DFT results

mTASK predicts that the (110) surface of Mg4AgIn5 [P4/mmm] (9.1 Å film) (remark: doubtful) has a density of states within about 0.2 eV of the Fermi level of 0.378 states/eV per atom. DFT-HSE06 predicts that the (100) face of tetragonal Ti$_{4}$Nb$_{4}$Ir [No. 139] (9.6 Å film) has a density of states within about 0.2 eV of the Fermi level of 0.683 states/eV per atom. MS-B86bl gives trigonal TiMo$_{2}$ [No. 164] a density of states within about 0.2 eV of the Fermi level of 1.019 states/eV per atom and a mean Fermi velocity of 4.016 10⁵ m/s. DFT-PBEsol predicts that tetragonal Hf$_{2}$CrIn [No. 123] has a density of states within about 0.2 eV of the Fermi level of 0.722 states/eV per atom, a mean Fermi velocity of 3.258 10⁵ m/s, a shear modulus (Hill average) of 53.00 GPa, a Young's modulus (Hill average) of 139.9 GPa, an elastic constant C11 of 213.8 GPa and an elastic constant C12 of 81.65 GPa.